ZrO₂(1̄11) (monoclinic, clean surface), surface Zr atom (bonded to 6 O, and to O of the adsorbate; 1.1 Å below the adsorbate-free surface's top heavy atom; one of 2 alike) beside the adsorbed product of the step MoO2Cl2 → MoO2Cl* + Cl*, coverage 0.75 per nm² | PBEsol ΔSCF on r2SCAN+rVV10 geometries (remark: its lab check passed, but had no case like this; the product may have lower forms; less sure for a transition metal in a compound) | zirconium 3d5/2 core-electron binding energy shift (ΔCEBE) from the same level in the substrate: -0.09 eV